{"formula": "triclinic HgZnSi2As3P", "sg": "P1, triclinic", "xc": "r2SCANh", "optical dielectric constant": 11.27, "min ω_opt(Γ) [cm^-1]": 55, "maximum zone-center phonon frequency with LO-TO splitting [cm^-1]": 478}